First-principles data

Q: What does r²SCAN+rVV10 give for La2Te4SeS in Amm2 (at 300 K)?
A: The cubic forces at classical thermal displacements percent of harmonic is 18, the four phonon percent of heat carrying phonons scattering is 11 and the tunnelling percent of conductivity is 4.

Q: What does r²SCAN+rVV10 give for CaPSbSrZn in No. 36 (at a temperature of 300 K)?
A: The cubic forces at classical thermal displacements percent of harmonic is 19, the four phonon percent of heat carrying phonons scattering is 9 and the tunnelling percent of conductivity is 6.

Q: What does r2SCAN give for double perovskite Ba2InO6Sb (at a temperature of 600 K)?
A: The cubic forces at classical thermal displacements percent of harmonic is 22, the four phonon percent of heat carrying phonons scattering is 26 and the tunnelling percent of conductivity is 19.

Task: estimate the r2SCAN result for BiO5PPb in No. 2 (at a temperature of 300 K).
Answer: cubic forces at classical thermal displacements percent of harmonic 14, four phonon percent of heat carrying phonons scattering 18 and tunnelling percent of conductivity 24

Q: What does r²SCAN+U give for CrKO7V2 in No. 13 (at a temperature of 600 K)?
A: The cubic forces at classical thermal displacements percent of harmonic is 21, the four phonon percent of heat carrying phonons scattering is 20 and the tunnelling percent of conductivity is 27.

Q: What does r2SCAN give for HoP5 in No. 11 (at a temperature of 600 K)?
A: The cubic forces at classical thermal displacements percent of harmonic is 23, the four phonon percent of heat carrying phonons scattering is 6 and the tunnelling percent of conductivity is 4.

Q: What does r2SCAN give for K2LiBO3 in C2 (at 300 K)?
A: The cubic forces at classical thermal displacements percent of harmonic is 17, the four phonon percent of heat carrying phonons scattering is 26 and the tunnelling percent of conductivity is 43.

Task: estimate the r2SCAN result for B4Ta3 in No. 71 (at a temperature of 300 K).
Answer: cubic forces at classical thermal displacements percent of harmonic 11, four phonon percent of heat carrying phonons scattering 3 and tunnelling percent of conductivity 0.00